{"compound": "LaPdCuSn2", "space_group": "P21/m", "system": "(010) surface, 8.9 Å film", "method": "r2SCAN+SOC", "remark": "doubtful: it includes the strain energy of another functional's geometry", "surface energy [J/m²]": 1.05}
{"compound": "Ru5Ni2", "space_group": "R-3m", "system": "(10-11) surface, 11.4 Å film", "method": "vdW-DF3-opt1", "remark": "doubtful: it includes the strain energy of another functional's geometry", "surface energy [J/m²]": 2.90}
{"compound": "(1 1 0)-oriented AuTa₃ surface", "space_group": "P4/mmm, No. 123", "system": "4.8 Å thick film", "method": "DFT-HSE06", "remark": "doubtful: it includes the strain energy of another functional's geometry", "surface energy [J/m²]": 2.21}
{"compound": "(11-20)-oriented ZrNa₂TeO₆ surface", "space_group": "R-3, No. 148", "system": "8.3 Å thick film", "method": "DFT-PBEsol", "surface energy [J/m²]": 1.34}
{"compound": "(11-20)-oriented AlV₂N surface", "space_group": "R-3m, No. 166", "system": "7.1 Å thick film", "method": "DFT-r2SCAN", "surface energy [J/m²]": 2.28}
{"compound": "(0 0 1)-oriented Cu₂LiKCl₄ surface", "space_group": "I222, No. 23", "system": "8.0 Å thick film", "method": "mBEEF", "remark": "doubtful: it includes the strain energy of another functional's geometry", "surface energy [J/m²]": 0.12}
{"compound": "(1 0 0)-oriented dicalcium plumbide surface", "space_group": "Pnma, No. 62", "system": "14.7 Å thick film", "method": "DFT-HSE06", "remark": "doubtful: it includes the strain energy of another functional's geometry", "surface energy [J/m²]": 0.59}
{"compound": "Ti2PtCuAl2", "space_group": "P-6m2", "system": "(11-20) surface, 4.3 Å film", "method": "PET-OMAD-S (machine-learned potential)", "surface energy [J/m²]": 1.79}